| crystal | space group | system | theory | remark | electron effective mass [electron masses] |
|---|---|---|---|---|---|
| Sr$_2$BiTaO$_6$ | Pmm2 | at 6 GPa | vdW-DF2 | doubtful | 1.62 |